Cu₁₆Cd₇PdO₃₂ in #82 by r²SCAN+U (remark: the magnetic order is undecided) => net magnetization 0.0 μ_B/atom
ZnInGaO₄ in #12, temperature: 300, carriers: electrons, doping: 19 by r2SCAN meta-GGA => μ_e (AMSET, 300 K, second-best axis) 272 cm²/Vs, polar optical phonon (POP) fraction of intrinsic electron scattering at 300 K 98 %, inverse electron lifetime due to polar phonons in the impurity-free crystal at 300 K 26.5 per ps, AMSET carrier mobility at an n-type doping level of 10¹⁹ cm⁻³ and T = 300 K 178 cm²/Vs, AMSET n-type conductivity at 300 K for n = 10¹⁹ cm⁻³ 286 S/cm, n-type PF_max at 300 K (AMSET, best axis) 3.6 μW/(cm K²)
Li2ZnSnS4 in I-42m, (001) surface by r²SCAN+rVV10 => surface energy σ 0.6 J m-2
Au2Ga2Sb in P63/mmc, neutral Ga vacancy, Ga-rich by r2SCAN meta-GGA => defect formation enthalpy ΔH_f 0.6 eV
Ca4Pd3Cu in Pmm2 by revTPSS => formation energy -0.4 eV atom⁻¹
ZnSiF₆ in #148 by r²SCAN+rVV10 => net magnetization 0.0 μ_B/atom
InSb₂S₄I in #12 by r2SCAN meta-GGA => net magnetization 0.0 μ_B/atom
Ti2VC3 in Pnma by r2SCAN meta-GGA => bulk elastic modulus 282 GPa
rock-salt SrSe by HSE06 hybrid DFT => net magnetization 0.0 μ_B/atom
Zr2PSe2 in P63mc by r²SCAN+D4 => rigidity modulus 24 GPa, Young's modulus E 61 GPa
VZn2 in I4/mmm by r2SCAN meta-GGA => mass per unit volume 7.28 g/cc, energy relative to the most stable decomposition products -23 meV atom⁻¹, E_coh per atom 2.66 eV atom⁻¹, DOS at E_F 0.31 per eV per atom
Ca₃Tl₂Ge₃ in #62 by r2SCAN meta-GGA => net magnetization 0.0 μ_B/atom